First-principles data

hafnium germanate [Cmmm] by DFT (PBEsol) → directionally averaged hole effective mass (harmonic mean) 1.659 m_e, VRH shear modulus G 115.8 GPa, Hill-averaged Young's modulus 297.1 GPa, polycrystalline Poisson's ratio ν (Hill average) 0.283, longitudinal wave velocity of the polycrystalline aggregate 6.922 km/s
Zn₃STe₂ [P3m1] by DFT (PBE) → directionally averaged hole effective mass (harmonic mean) 0.176 m_e, VRH shear modulus G 23.64 GPa, Hill-averaged Young's modulus 61.09 GPa, C11 83.47 GPa, C12 32.67 GPa
PbCs₂O₃ [Cmc2₁] by TPSS (remark: doubtful) → directionally averaged hole effective mass (harmonic mean) 3.220 m_e
lanthanum scandate [C2/m], P = 6 GPa by DFT-LDA (remark: doubtful) → directionally averaged hole effective mass (harmonic mean) 2.485 m_e
Co₃LaB₄O₁₂ [R32], (0001) biaxial strain, ε = +2% by DFT (PBEsol) → directionally averaged hole effective mass (harmonic mean) 2.130 m_e, E(ε) − E(0) 9.186 meV per atom, direction-averaged in-plane stress σip (positive for tension) 8.190 GPa
orthorhombic bismuth fluoride, (001) biaxial strain, ε = -1.5% by DFT (PBE) (remark: doubtful) → directionally averaged hole effective mass (harmonic mean) 4.029 m_e
AlGaB2N4 [Amm2] by DFT-LDA → directionally averaged hole effective mass (harmonic mean) 0.627 m_e
AlGaO₃ [R3] by DFT (PBE) (remark: doubtful) → directionally averaged hole effective mass (harmonic mean) 2.080 m_e
AlGaIn₂O₆ [P6̄m2], (0001) biaxial strain, ε = -1.5% by WC (remark: doubtful) → directionally averaged hole effective mass (harmonic mean) 1.989 m_e
TiZr₂HfO₈ [I4̄2m], +1.5% uniaxial deformation along [110] by DFT (PBEsol) → directionally averaged hole effective mass (harmonic mean) 1.629 m_e, E(ε) − E(0) -0.109 meV per atom, uniaxial stress (tension positive) 0.139 GPa
Li₆PAs [P6̄m2], (101̄0) biaxial strain, ε = +1.5% by DFT (PBEsol) → directionally averaged hole effective mass (harmonic mean) 0.477 m_e
PtHfS₄ [P2/m], -3% uniaxial deformation along [001] by DFT-LDA → directionally averaged hole effective mass (harmonic mean) 0.496 m_e, E(ε) − E(0) 5.531 meV per atom, uniaxial stress (tension positive) -2.992 GPa
SnSi₄C₅ [P3m1] by DFT (PBEsol) → directionally averaged hole effective mass (harmonic mean) 0.598 m_e
KSrHfBiO6 [F-43m] by r2SCAN meta-GGA (remark: doubtful) → directionally averaged hole effective mass (harmonic mean) 1.342 m_e
InAlN2 [P3m1], +1% biaxial strain in the (0001) plane by PBE+D3(BJ) → directionally averaged hole effective mass (harmonic mean) 0.425 m_e
NbTa₂PO₁₀ [Pm] by r2SCAN meta-GGA → directionally averaged hole effective mass (harmonic mean) 1.852 m_e
RbMg2AsS [I-4m2] by mBJ+SOC (remark: doubtful) → directionally averaged hole effective mass (harmonic mean) 3.210 m_e
thortveitite-type In2Ge2O7 [C2/m], at 3 GPa by revPBE → directionally averaged hole effective mass (harmonic mean) 1.327 m_e
aluminium telluride [R3], +3% shear deformation between [11̄00] and [0001] by DFT-LDA → directionally averaged hole effective mass (harmonic mean) 0.426 m_e, E(ε) − E(0) 1.145 meV per atom, σ_shear 0.402 GPa
Al₂BiScO₆ [P4/mmm] by r2SCAN meta-GGA (remark: doubtful) → directionally averaged hole effective mass (harmonic mean) 1.481 m_e
antimony(III) selenide [Pnma], (100)-plane biaxial strain: +2.25%, cell clamped out of plane by PBE+D3(BJ) → directionally averaged hole effective mass (harmonic mean) 0.476 m_e, E(ε) − E(0) 7.395 meV per atom, direction-averaged in-plane stress σip (positive for tension) 1.920 GPa
Mg₅S₄Se [R3m] by r2SCAN meta-GGA → directionally averaged hole effective mass (harmonic mean) 0.752 m_e
stannic oxide [P4₂/nmc] by r²SCAN+SOC → directionally averaged hole effective mass (harmonic mean) 1.078 m_e
Al₂ScGaO₆ [R3], (0001) biaxial strain, ε = -0.75% by AM05 → directionally averaged hole effective mass (harmonic mean) 1.614 m_e